Compound, Symmetry, Case, Method, HSE06+G0W0 band gap with spin-orbit coupling [eV], Exchange splitting of the conduction band minimum from G0W0 on top of HSE06 including spin-orbit coupling [eV], E(lowest empty d) − E_CBM (G₀W₀/HSE06 + SOC) [eV]
spinel manganous ferrite, #227, start: HSE06, spin-polarised G₀W₀@HSE06 (with PBEsol+U's spin-orbit coupling added), 2.36, 2.07, 0.00